Calculated properties

Cu19O20 [P-1] by r2SCAN+U+rVV10 -> volume 10.4 Å3/atom
MnRhTe4 [P21/c] by DFT-r2SCAN -> volume 24.5 Å3/atom
SrCdHf$_{2}$O$_{6}$ [Pmc2$_{1}$, orthorhombic] by DFT-r2SCAN -> volume 13.0 Å3/atom
TlGa$_{3}$N$_{4}$ [I$\bar{4}$2m, tetragonal] by DFT-HSE06 -> volume 12.6 Å3/atom
CsIr$_{4}$Al$_{3}$Ge [P4/nmm, tetragonal] by r2SCAN+rVV10 -> volume 17.8 Å3/atom
Rh$_{3}$Sn$_{4}$Sb$_{3}$O$_{20}$ [Cmm2, orthorhombic] by DFT (LDA) -> volume 11.2 Å3/atom
Fe$_{12}$SiO(OH)$_{26}$ [Cm, monoclinic] by r2SCAN+U+rVV10 -> volume 11.0 Å3/atom
GdGe39SbTe8Se31 [P1] by DFT-r2SCAN -> volume 25.8 Å3/atom